trigonal TiMoS2Se2 in P3m1, trigonal, neutral F at an interstitial site, 24 atoms per supercell, pure elements as reference
functional: r2SCAN
remark: doubtful: it includes the strain energy of another functional's geometry
formation enthalpy: -2.40 eV

monoclinic Mn2FeCo5B4 in Cm, monoclinic, neutral Co vacancy defect (site 2 of 5), 36 atoms per supercell, pure elements as reference
functional: PBEsol
formation enthalpy: 1.97 eV

orthorhombic HfTiGe2O8 in Imm2, orthorhombic, neutral Ge vacancy defect (site 1 of 2), 24 atoms per supercell, pure elements as reference
functional: MACE-MPA-0 (machine-learned potential)
formation enthalpy: 9.93 eV

tetragonal HfTiIr2Co2Zn2 in P-4m2, tetragonal, neutral Zn vacancy defect (site 1 of 2), 32 atoms per supercell, pure elements as reference
functional: MACE-MPA-0 (machine-learned potential)
formation enthalpy: 2.52 eV

MgIn2Se4 in Fd-3m, neutral Se interstitial, 28-atom cell, from the pure elements
functional: rev-vdW-DF2
remark: doubtful: it includes the strain energy of another functional's geometry
formation enthalpy: 1.56 eV

monoclinic Ti4RuNi3Si4 in Pm, monoclinic, neutral Si vacancy defect (site 4 of 4), 24 atoms per supercell, pure elements as reference
functional: TM
remark: doubtful: it includes the strain energy of another functional's geometry
formation enthalpy: 4.13 eV

tetragonal SrYGa in P4/nmm, tetragonal, neutral antisite Y on the Ga sublattice, 24 atoms per supercell, pure elements as reference
functional: r2SCAN
formation enthalpy: 3.92 eV

monoclinic BaScAsO5 in C2/c, monoclinic, neutral O vacancy defect (site 2 of 3), 32 atoms per supercell, pure elements as reference
functional: vdW-DF2
remark: doubtful: it includes the strain energy of another functional's geometry
formation enthalpy: 2.59 eV

monoclinic BaSr2ZnF8 in P2/m, monoclinic, neutral F vacancy defect (4-fold site), 36 atoms per supercell, pure elements as reference
functional: AM05
remark: doubtful: it includes the strain energy of another functional's geometry
formation enthalpy: 5.84 eV

tetragonal Rb2KTeH in P4/mmm, tetragonal, neutral Te vacancy defect, 40 atoms per supercell, pure elements as reference
functional: PET-OMat-S (machine-learned potential)
formation enthalpy: 3.69 eV

Zn5S2SeTe2 in Cm, neutral Se interstitial, 30-atom cell, from the pure elements
functional: PET-OMAD-S (machine-learned potential)
formation enthalpy: 1.94 eV

trigonal MgPb3Sn2Se6 in P3m1, trigonal, neutral Se vacancy defect (site 5 of 6), 36 atoms per supercell, pure elements as reference
functional: PET-MAD-S 1.6 (machine-learned potential)
formation enthalpy: 2.69 eV

hexagonal Ti6ZnBi in P-6m2, hexagonal, neutral Ti vacancy defect (site 2 of 2), 24 atoms per supercell, pure elements as reference
functional: rSCAN
remark: doubtful: it includes the strain energy of another functional's geometry
formation enthalpy: 1.42 eV

orthorhombic Ta2NbMoB4 in Amm2, orthorhombic, neutral B vacancy defect (site 1 of 3), 24 atoms per supercell, pure elements as reference
functional: r2SCAN+SOC
formation enthalpy: 2.33 eV

trigonal Ti2TaC2N in P-3m1, trigonal, neutral Ta vacancy defect, 24 atoms per supercell, pure elements as reference
functional: SevenNet-0 (machine-learned potential)
formation enthalpy: 4.23 eV

orthorhombic GeAl2O4 in Ama2, orthorhombic, neutral Ge self-interstitial, 42 atoms per supercell, pure elements as reference
functional: rVV10
remark: doubtful: it includes the strain energy of another functional's geometry
formation enthalpy: 3.89 eV

TaWS3Se, neutral W vacancy defect in a sheet, 36 atoms per supercell, pure elements as reference
functional: PBEsol
formation enthalpy: 5.39 eV

hexagonal IrNi5 in P-62m, hexagonal, neutral Ir vacancy defect, Ir-rich limit, 36-atom supercell
functional: r2SCAN
formation enthalpy: 1.69 eV

rhombohedral Ta2RhC in R-3m, rhombohedral, neutral Ta vacancy defect, 28 atoms per supercell, pure elements as reference
functional: PET-OMAD-S (machine-learned potential)
formation enthalpy: 4.11 eV

tetragonal Sr2Pt4Zn3Ga in P-4m2, tetragonal, neutral antisite Ga on the Zn sublattice (4-fold site), 30 atoms per supercell, pure elements as reference
functional: r2SCAN
formation enthalpy: -0.34 eV

Mg7In4Sn in P-3m1, neutral Mg vacancy (site 4 of 4), 48-atom cell, from the pure elements
functional: r2SCAN
remark: doubtful
formation enthalpy: 0.86 eV

monoclinic Hf4Ta2Al3C3 in C2/c, monoclinic, neutral Hf vacancy defect (site 1 of 2), 24 atoms per supercell, pure elements as reference
functional: r2SCAN+SOC
remark: doubtful: it includes the strain energy of another functional's geometry
formation enthalpy: 4.93 eV

orthorhombic AgCu7 in Cmmm, orthorhombic, neutral antisite Ag on the Cu sublattice (site 3 of 3), Cu-rich limit, 32-atom supercell
functional: HSE06
remark: doubtful: it includes the strain energy of another functional's geometry
formation enthalpy: 0.12 eV

monoclinic CsSc3Cu2Te6 in C2/m, monoclinic, neutral Cu vacancy defect, 36 atoms per supercell, pure elements as reference
functional: r2SCAN+rVV10
remark: doubtful: it includes the strain energy of another functional's geometry
formation enthalpy: 0.37 eV

trigonal BaCuO2 in P3121, trigonal, neutral O self-interstitial, 36 atoms per supercell, pure elements as reference
functional: PBEsol
formation enthalpy: -1.48 eV

monoclinic YNi11Si in C2/m, monoclinic, neutral Ni vacancy defect (next to 8 Ni and 2 Si), 26 atoms per supercell, pure elements as reference
functional: r2SCAN
formation enthalpy: 1.32 eV

monoclinic ZnMoO4 in C2/m, monoclinic, neutral Mo vacancy defect (site 2 of 2), 24 atoms per supercell, pure elements as reference
functional: vdW-DF-cx
formation enthalpy: 10.45 eV

orthorhombic La2Ni2Ga in Cmmm, orthorhombic, neutral antisite Ni on the Ga sublattice, 30 atoms per supercell, pure elements as reference
functional: r2SCAN
formation enthalpy: 1.33 eV

trigonal La3AgAl3Ge2 in P31m, trigonal, neutral antisite Ge on the Al sublattice, 27 atoms per supercell, pure elements as reference
functional: r2SCAN
formation enthalpy: -0.11 eV

triclinic NaYP2S6 in P-1, triclinic, neutral antisite P on the S sublattice (site 5 of 6), 40 atoms per supercell, pure elements as reference
functional: MACE-MPA-0 (machine-learned potential)
formation enthalpy: 1.78 eV

rhombohedral Mg2IrCu3 in R-3m, rhombohedral, neutral antisite Mg on the Ir sublattice, 24 atoms per supercell, pure elements as reference
functional: mBEEF
remark: doubtful: it includes the strain energy of another functional's geometry
formation enthalpy: 0.91 eV

cubic Ba3Nb4O12 in Im-3m, cubic, neutral O vacancy defect, 38 atoms per supercell, pure elements as reference
functional: SevenNet-l3i5 (machine-learned potential)
formation enthalpy: 5.55 eV